{"formula": "ZrSe2", "sg": "R-3m", "case": "at 600 K", "xc": "r2SCAN+rVV10", "lattice thermal conductivity [W/(m K)]": 3.9, "lattice thermal conductivity κ_pure of isotopically pure material [W/(m K)]": 3.9, "phonon thermal conductivity κ_ph in grains of size 100 nm [W/(m K)]": 2.6, "lattice heat diffusivity [mm²/s]": 2.5, "isochoric heat capacity per unit volume [MJ/(m³ K)]": 1.55, "heat-capacity-weighted anharmonic linewidth (% of frequency)": 5.4}